When the gas-phase dissociation GaEt3⁺ → GaEt2 + C2H5⁺ is calculated with ωB97M-V//ωB97X-D3(BJ) (remark: not checked against measurements), the dissociation energy at 0 K is 3.04 eV.
We ran r2SCAN+rVV10 on one Na atom on free-standing monolayer 1H-WS2 with a vacancy of one W and three of its S neighbours (cut from the upper face) (where it lands from below) and found that its Bader charge of Na is 0.89 e, its Hirshfeld moment of Na is 0.01 μB, its net spin moment is 1 μB, its shortest Na-S distance is 2.86 Å and its shortest Na-W distance is 3.35 Å.